Relaxed structures from a DFT study of Hf(NEtMe)4 adsorbed on bare Ti(0001)

They can include metastable forms and reference structures, such as a clean host or a free molecule. Learned potentials proposed many of the starting structures, and made any amorphous part.

A slab (C12H32HfN4Ti84, net moment 11.5 μB), relaxed in rev-vdW-DF2 with the first 42 atoms held:
133
Lattice="13.3675 0 0 -6.6838 11.5766 0 0 0 30.8884" pbc="T T F"
Ti 4.456 0 4.982
Ti 7.321 0.551 4.982
Ti 10.185 1.103 4.982
Ti -0.318 1.654 4.982
Ti 2.546 2.205 4.982
Ti 5.41 2.756 4.982
Ti 8.275 3.308 4.982
Ti -2.228 3.859 4.982
Ti 0.637 4.41 4.982
Ti 3.501 4.961 4.982
Ti 6.365 5.513 4.982
Ti 9.23 6.064 4.982
Ti -1.273 6.615 4.982
Ti 1.591 7.166 4.982
Ti 4.456 7.718 4.982
Ti 7.321 8.269 4.982
Ti -3.183 8.82 4.982
Ti -0.318 9.371 4.982
Ti 2.546 9.923 4.982
Ti 5.411 10.474 4.982
Ti -5.093 11.025 4.982
Ti 8.912 0 7.287
Ti 11.777 0.551 7.287
Ti 1.273 1.103 7.287
Ti 4.137 1.654 7.287
Ti 7.002 2.205 7.287
Ti 9.866 2.756 7.287
Ti -0.637 3.308 7.287
Ti 2.228 3.859 7.287
Ti 5.093 4.41 7.287
Ti 7.957 4.961 7.287
Ti -2.546 5.513 7.287
Ti 0.318 6.064 7.287
Ti 3.183 6.615 7.287
Ti 6.047 7.166 7.287
Ti -4.456 7.718 7.287
Ti -1.591 8.269 7.287
Ti 1.273 8.82 7.287
Ti 4.137 9.371 7.287
Ti 7.002 9.923 7.287
Ti -3.501 10.474 7.287
Ti -0.637 11.025 7.287
Ti 7.214 0.596 9.632
Ti 2.532 2.206 9.635
Ti -2.223 3.921 9.65
Ti 0.694 4.336 9.634
Ti -1.312 6.562 9.618
Ti 7.358 8.181 9.63
Ti -3.243 8.84 9.647
Ti -5.053 11.084 9.648
Ti 10.269 1.179 9.659
Ti -0.309 1.555 9.695
Ti 5.444 2.817 9.676
Ti 8.262 3.237 9.66
Ti 3.475 4.92 9.672
Ti 6.287 5.543 9.659
Ti 9.276 6.053 9.686
Ti 1.507 7.185 9.663
Ti 4.522 7.807 9.714
Ti -0.244 9.44 9.715
Ti 2.555 9.793 9.736
Ti 5.283 10.482 9.685
Ti -2.191 11.517 9.706
Ti 0.267 5.941 11.742
Ti 3.195 6.684 11.739
Ti -1.576 8.226 11.718
Ti 7.002 9.899 11.713
Ti 8.873 0.098 11.799
Ti 4.161 1.673 11.819
Ti 9.866 2.844 11.828
Ti -0.662 3.255 11.785
Ti 7.918 4.978 11.764
Ti 1.351 1.115 11.874
Ti 7.01 2.203 11.937
Ti 2.242 3.817 11.862
Ti 5.083 4.471 11.863
Ti -2.548 5.528 11.905
Ti 6.094 7.23 11.867
Ti -4.417 7.718 11.874
Ti -3.496 10.448 11.851
Ti 11.765 0.5 11.954
Ti 1.244 8.582 12.143
Ti -0.632 11.096 12.146
Ti 4.12 9.493 12.287
H 1.065 10.433 12.597
H 8.61 1.701 12.875
H 5.735 10.537 12.906
C 3.473 11.278 13.494
C 5.764 1.217 13.604
H 4.758 1.63 13.903
H 10.714 0.569 13.952
H 6.493 1.997 13.983
N -0.726 11.479 14.204
H -1.035 8.686 14.302
N 3.64 10.051 14.255
N 1.07 8.501 14.399
H -0.452 7.027 14.489
H 3.029 7.667 14.512
Hf 1.479 10.66 14.543
H -2.802 11.289 14.591
H 1.703 6.5 14.774
C -0.285 8.068 14.833
H 5.575 10.599 14.889
C 2.041 7.536 14.968
C -1.839 11.154 15.132
H 5.391 8.087 15.16
C 4.672 10.134 15.323
H -1.789 10.093 15.398
H 8.279 1.903 15.498
C 5.062 8.798 15.936
H 2.155 7.654 16.063
H 4.304 10.819 16.107
H 4.7 1.498 16.159
C -0.536 8.129 16.343
C 4.832 0.431 16.396
N 1.743 11.559 16.364
C 8.421 1.432 16.487
H 4.243 8.336 16.503
H -1.592 7.897 16.55
H 5.905 8.952 16.627
H -0.321 9.129 16.754
H 9.386 1.803 16.887
H 0.076 7.397 16.888
H 3.996 0.127 17.045
H 5.77 0.317 16.955
H 7.616 1.812 17.145
H 2.266 9.787 17.343
C 2.126 10.858 17.585
H 3.118 11.225 17.928
H 0.158 10.553 18.49
C 1.139 10.977 18.75
H 7.674 0.448 19.047
H 1.524 10.433 19.625

A slab (C12H32HfN4Ti84), relaxed in vdW-DF2 with the first 42 atoms held:
133
Lattice="13.6305 0 0 -6.8152 11.8044 0 0 0 31.496" pbc="T T F"
Ti 4.544 0 5.08
Ti 7.465 0.562 5.08
Ti 10.386 1.125 5.08
Ti -0.324 1.687 5.08
Ti 2.596 2.248 5.08
Ti 5.517 2.81 5.08
Ti 8.438 3.373 5.08
Ti -2.272 3.935 5.08
Ti 0.649 4.497 5.08
Ti 3.57 5.059 5.08
Ti 6.49 5.622 5.08
Ti 9.411 6.183 5.08
Ti -1.298 6.745 5.08
Ti 1.623 7.307 5.08
Ti 4.544 7.87 5.08
Ti 7.465 8.432 5.08
Ti -3.245 8.994 5.08
Ti -0.324 9.556 5.08
Ti 2.596 10.118 5.08
Ti 5.517 10.68 5.08
Ti -5.193 11.242 5.08
Ti 9.087 0 7.43
Ti 12.008 0.562 7.43
Ti 1.298 1.125 7.43
Ti 4.218 1.687 7.43
Ti 7.139 2.248 7.43
Ti 10.06 2.81 7.43
Ti -0.649 3.373 7.43
Ti 2.272 3.935 7.43
Ti 5.193 4.497 7.43
Ti 8.114 5.059 7.43
Ti -2.596 5.622 7.43
Ti 0.324 6.183 7.43
Ti 3.245 6.745 7.43
Ti 6.166 7.307 7.43
Ti -4.544 7.87 7.43
Ti -1.623 8.432 7.43
Ti 1.298 8.994 7.43
Ti 4.218 9.556 7.43
Ti 7.139 10.118 7.43
Ti -3.57 10.68 7.43
Ti -0.649 11.242 7.43
Ti 7.384 0.596 9.846
Ti 2.62 2.239 9.822
Ti 8.412 3.326 9.846
Ti -2.244 3.984 9.834
Ti 0.703 4.395 9.829
Ti 6.427 5.651 9.844
Ti -1.343 6.697 9.8
Ti 7.507 8.355 9.815
Ti -3.295 9.006 9.825
Ti -5.166 11.296 9.837
Ti 10.447 1.179 9.858
Ti -0.326 1.603 9.88
Ti 5.539 2.852 9.87
Ti 3.536 5.039 9.853
Ti 9.451 6.156 9.872
Ti 1.538 7.338 9.855
Ti 4.608 7.958 9.895
Ti -0.245 9.633 9.909
Ti 5.403 10.684 9.88
Ti -2.208 11.758 9.92
Ti 2.606 9.989 9.964
Ti -1.604 8.393 11.938
Ti 10.047 2.9 12.037
Ti -0.682 3.314 12.037
Ti 8.067 5.082 12.007
Ti 0.27 6.053 11.956
Ti 3.251 6.833 11.964
Ti 7.142 10.081 11.958
Ti 9.064 0.075 12.085
Ti 1.378 1.156 12.076
Ti 4.242 1.699 12.083
Ti 2.302 3.888 12.082
Ti 5.178 4.557 12.069
Ti -2.596 5.628 12.119
Ti 6.206 7.377 12.082
Ti -4.504 7.863 12.088
Ti -3.571 10.643 12.054
Ti 11.995 0.518 12.169
Ti 7.144 2.247 12.157
Ti 1.223 8.719 12.416
Ti -0.636 11.292 12.431
Ti 4.231 9.675 12.558
H 1.099 10.618 12.944
H 8.786 1.768 13.085
H 5.874 10.787 13.142
C 3.498 11.482 13.849
C 5.941 1.233 13.95
H 10.845 0.529 14.319
H 4.951 1.631 14.251
H 6.669 1.994 14.313
N 3.722 10.223 14.569
N -0.66 11.704 14.556
N 1.088 8.607 14.816
H -1.033 8.742 14.769
H -0.421 7.109 14.918
H 3.061 7.782 14.888
Hf 1.506 10.785 14.943
H -2.731 11.462 15
H 1.765 6.602 15.146
H 5.675 10.75 15.214
C -0.274 8.137 15.271
C 2.093 7.627 15.355
C -1.768 11.368 15.522
H 5.451 8.241 15.556
C 4.771 10.314 15.651
H -1.676 10.324 15.808
H 8.474 1.792 16.011
C 5.135 8.975 16.304
H 2.22 7.724 16.44
H 4.415 11.015 16.416
H 4.877 1.497 16.54
C 5.018 0.442 16.788
C -0.515 8.166 16.798
N 1.793 11.639 16.815
H 4.307 8.552 16.874
C 8.646 1.301 16.974
H -1.553 7.89 17.003
H 5.97 9.132 16.992
H -0.34 9.159 17.22
H 9.63 1.631 17.339
H 0.127 7.457 17.323
H 4.183 0.134 17.423
H 5.941 0.341 17.357
H 7.884 1.674 17.67
H 2.287 9.841 17.779
C 2.173 10.901 18.037
H 3.164 11.243 18.379
H 0.193 10.639 18.935
C 1.179 11.017 19.214
H 7.882 0.247 19.543
H 1.542 10.434 20.064

A slab (Ti84, net moment 0.8 μB), relaxed in r2SCAN+rVV10 with the first 42 atoms held:
84
Lattice="13.4159 0 0 -6.7079 11.6185 0 0 0 24" pbc="T T F"
Ti 4.472 0 5
Ti 7.347 0.553 5
Ti 10.222 1.107 5
Ti -0.319 1.66 5
Ti 2.555 2.213 5
Ti 5.43 2.766 5
Ti 8.305 3.32 5
Ti -2.236 3.873 5
Ti 0.639 4.426 5
Ti 3.514 4.979 5
Ti 6.388 5.533 5
Ti 9.263 6.086 5
Ti -1.278 6.639 5
Ti 1.597 7.192 5
Ti 4.472 7.746 5
Ti 7.347 8.299 5
Ti -3.194 8.852 5
Ti -0.319 9.405 5
Ti 2.555 9.959 5
Ti 5.43 10.512 5
Ti -5.111 11.065 5
Ti 8.944 0 7.313
Ti 11.819 0.553 7.313
Ti 1.278 1.107 7.313
Ti 4.152 1.66 7.313
Ti 7.027 2.213 7.313
Ti 9.902 2.766 7.313
Ti -0.639 3.32 7.313
Ti 2.236 3.873 7.313
Ti 5.111 4.426 7.313
Ti 7.986 4.979 7.313
Ti -2.555 5.533 7.313
Ti 0.319 6.086 7.313
Ti 3.194 6.639 7.313
Ti 6.069 7.192 7.313
Ti -4.472 7.746 7.313
Ti -1.597 8.299 7.313
Ti 1.278 8.852 7.313
Ti 4.152 9.405 7.313
Ti 7.027 9.959 7.313
Ti -3.514 10.512 7.313
Ti -0.639 11.065 7.313
Ti 7.351 0.55 9.773
Ti 10.226 1.105 9.772
Ti -0.314 1.657 9.773
Ti 2.559 2.21 9.773
Ti 5.435 2.764 9.773
Ti 8.31 3.316 9.773
Ti -2.232 3.87 9.773
Ti 0.643 4.425 9.773
Ti 3.519 4.976 9.773
Ti 6.393 5.529 9.773
Ti 9.267 6.084 9.773
Ti -1.272 6.636 9.773
Ti 1.601 7.189 9.773
Ti 4.476 7.743 9.773
Ti 7.352 8.296 9.772
Ti -3.191 8.849 9.773
Ti -0.315 9.403 9.772
Ti 2.561 9.955 9.773
Ti 5.433 10.509 9.773
Ti -5.107 11.064 9.773
Ti -2.231 11.615 9.773
Ti 11.823 0.551 11.972
Ti 1.282 1.105 11.975
Ti 4.157 1.657 11.973
Ti 7.032 2.21 11.973
Ti 9.907 2.764 11.975
Ti -0.635 3.318 11.973
Ti 2.241 3.871 11.973
Ti 5.116 4.423 11.974
Ti 7.991 4.977 11.973
Ti -2.551 5.531 11.972
Ti 0.324 6.084 11.975
Ti 3.199 6.636 11.972
Ti 6.074 7.19 11.973
Ti -4.469 7.744 11.974
Ti -1.593 8.297 11.973
Ti 1.282 8.85 11.972
Ti 4.157 9.402 11.975
Ti 7.031 9.957 11.972
Ti -3.51 10.51 11.973
Ti -0.635 11.062 11.974
Ti 2.241 11.616 11.972

A slab (Ti84, net moment 14.8 μB), relaxed in rev-vdW-DF2 with the first 42 atoms held:
84
Lattice="13.3675 0 0 -6.6838 11.5766 0 0 0 30.8884" pbc="T T F"
Ti 4.456 0 4.982
Ti 7.321 0.551 4.982
Ti 10.185 1.103 4.982
Ti -0.318 1.654 4.982
Ti 2.546 2.205 4.982
Ti 5.41 2.756 4.982
Ti 8.275 3.308 4.982
Ti -2.228 3.859 4.982
Ti 0.637 4.41 4.982
Ti 3.501 4.961 4.982
Ti 6.365 5.513 4.982
Ti 9.23 6.064 4.982
Ti -1.273 6.615 4.982
Ti 1.591 7.166 4.982
Ti 4.456 7.718 4.982
Ti 7.321 8.269 4.982
Ti -3.183 8.82 4.982
Ti -0.318 9.371 4.982
Ti 2.546 9.923 4.982
Ti 5.411 10.474 4.982
Ti -5.093 11.025 4.982
Ti 8.912 0 7.287
Ti 11.777 0.551 7.287
Ti 1.273 1.103 7.287
Ti 4.137 1.654 7.287
Ti 7.002 2.205 7.287
Ti 9.866 2.756 7.287
Ti -0.637 3.308 7.287
Ti 2.228 3.859 7.287
Ti 5.093 4.41 7.287
Ti 7.957 4.961 7.287
Ti -2.546 5.513 7.287
Ti 0.318 6.064 7.287
Ti 3.183 6.615 7.287
Ti 6.047 7.166 7.287
Ti -4.456 7.718 7.287
Ti -1.591 8.269 7.287
Ti 1.273 8.82 7.287
Ti 4.137 9.371 7.287
Ti 7.002 9.923 7.287
Ti -3.501 10.474 7.287
Ti -0.637 11.025 7.287
Ti 7.317 0.571 9.68
Ti 10.204 1.097 9.681
Ti -0.335 1.64 9.68
Ti 2.544 2.224 9.68
Ti 5.431 2.749 9.681
Ti 8.261 3.294 9.682
Ti -2.229 3.88 9.681
Ti 0.657 4.401 9.681
Ti 3.487 4.947 9.677
Ti 6.364 5.533 9.68
Ti 9.251 6.058 9.678
Ti -1.288 6.602 9.679
Ti 1.588 7.186 9.682
Ti 4.475 7.71 9.681
Ti 7.306 8.258 9.68
Ti -3.185 8.841 9.681
Ti -0.297 9.365 9.681
Ti 2.531 9.91 9.682
Ti 5.407 10.494 9.679
Ti -5.073 11.019 9.682
Ti -2.243 11.563 9.68
Ti 8.913 0 11.823
Ti 1.273 1.105 11.822
Ti 4.14 1.655 11.822
Ti 9.87 2.758 11.823
Ti -0.636 3.306 11.823
Ti 5.094 4.411 11.821
Ti 7.959 4.963 11.823
Ti 0.319 6.062 11.821
Ti 3.185 6.612 11.823
Ti -4.455 7.718 11.821
Ti -1.59 8.268 11.823
Ti 4.139 9.372 11.823
Ti 7 9.923 11.824
Ti -0.636 11.026 11.823
Ti 11.777 0.551 11.868
Ti 7.006 2.205 11.868
Ti 2.231 3.859 11.868
Ti -2.544 5.514 11.867
Ti 6.049 7.167 11.866
Ti 1.276 8.819 11.869
Ti -3.502 10.476 11.869

A slab (Ti84), relaxed in vdW-DF2 with the first 42 atoms held:
84
Lattice="13.6305 0 0 -6.8152 11.8044 0 0 0 31.496" pbc="T T F"
Ti 4.544 0 5.08
Ti 7.465 0.562 5.08
Ti 10.386 1.125 5.08
Ti -0.324 1.687 5.08
Ti 2.596 2.248 5.08
Ti 5.517 2.81 5.08
Ti 8.438 3.373 5.08
Ti -2.272 3.935 5.08
Ti 0.649 4.497 5.08
Ti 3.57 5.059 5.08
Ti 6.49 5.622 5.08
Ti 9.411 6.183 5.08
Ti -1.298 6.745 5.08
Ti 1.623 7.307 5.08
Ti 4.544 7.87 5.08
Ti 7.465 8.432 5.08
Ti -3.245 8.994 5.08
Ti -0.324 9.556 5.08
Ti 2.596 10.118 5.08
Ti 5.517 10.68 5.08
Ti -5.193 11.242 5.08
Ti 9.087 0 7.43
Ti 12.008 0.562 7.43
Ti 1.298 1.125 7.43
Ti 4.218 1.687 7.43
Ti 7.139 2.248 7.43
Ti 10.06 2.81 7.43
Ti -0.649 3.373 7.43
Ti 2.272 3.935 7.43
Ti 5.193 4.497 7.43
Ti 8.114 5.059 7.43
Ti -2.596 5.622 7.43
Ti 0.324 6.183 7.43
Ti 3.245 6.745 7.43
Ti 6.166 7.307 7.43
Ti -4.544 7.87 7.43
Ti -1.623 8.432 7.43
Ti 1.298 8.994 7.43
Ti 4.218 9.556 7.43
Ti 7.139 10.118 7.43
Ti -3.57 10.68 7.43
Ti -0.649 11.242 7.43
Ti 7.466 0.567 9.871
Ti 10.392 1.122 9.871
Ti -0.328 1.68 9.864
Ti 2.598 2.252 9.87
Ti 5.526 2.806 9.872
Ti 8.436 3.367 9.869
Ti -2.27 3.941 9.868
Ti 0.658 4.493 9.869
Ti 3.57 5.053 9.866
Ti 6.493 5.625 9.87
Ti 9.42 6.183 9.868
Ti -1.298 6.74 9.867
Ti 1.624 7.313 9.873
Ti 4.551 7.865 9.87
Ti 7.462 8.429 9.867
Ti -3.243 8.999 9.871
Ti -0.316 9.553 9.873
Ti 2.593 10.112 9.867
Ti 5.517 10.684 9.868
Ti -5.184 11.239 9.873
Ti -2.276 11.799 9.868
Ti 12.011 0.562 12.076
Ti 1.295 1.126 12.064
Ti 4.221 1.685 12.066
Ti 7.144 2.249 12.078
Ti 10.063 2.812 12.065
Ti -0.648 3.369 12.061
Ti 2.277 3.935 12.076
Ti 5.192 4.498 12.064
Ti 8.119 5.057 12.064
Ti -2.593 5.624 12.076
Ti 0.325 6.18 12.065
Ti 3.247 6.741 12.065
Ti 6.171 7.307 12.076
Ti 9.085 7.87 12.064
Ti -1.621 8.428 12.066
Ti 1.301 8.994 12.079
Ti 4.219 9.555 12.063
Ti 7.137 10.117 12.065
Ti -3.567 10.68 12.079
Ti -0.65 11.245 12.066
Ti 2.274 11.799 12.065
